Task: estimate the r2SCAN+rVV10 result for I4/mmm CaO2(001) on I41/amd ThCl4(101).
Answer: work of separation (WoS) 0.243 J/m2, shortest distance across the interface 2.84 Å and interfacial dipole energy -0.324 eV

Task: estimate the r2SCAN with hybrid band edges result for the amorphous Hf$_{0.6}$Ti$_{0.4}$O$_2$/4H-SiC heterojunction (remark: a learned potential made the glass).
Answer: VBM of 4H-SiC relative to Hf$_{0.6}$Ti$_{0.4}$O$_2$ 1.97 eV